First-principles data

single Pd adatom on a monolayer of Pd adopting the in-plane lattice of Cu(100) by r²SCAN+rVV10 (remark: the adatom is partly embedded, or the surface buckles under it; the added element's arrangement is assumed) → shortest adatom–Pd bond length at the global-minimum site 2.64 Å, adatom z coordinate at its ground-state site, with the clean surface's topmost atom at z = 0 1.78 Å, net Bader charge at the lowest-energy adsorption site 0.00 e, Hirshfeld spin moment (absolute value) of the adsorbed atom at its global-minimum adsorption site 0.00 μB
Sn_1 on Pd(100) by DFT-PBEsol → nearest-neighbour distance to Pd at the saddle point for the most facile hop 2.50 Å, vertical distance above the clean surface's outermost atom at the saddle of the minimum-barrier hop 2.03 Å, Bader charge in the transition state (TS) of the easiest hop 0.65 e, size of the adatom's Hirshfeld spin moment at the activated state of the easiest hop 0.00 μB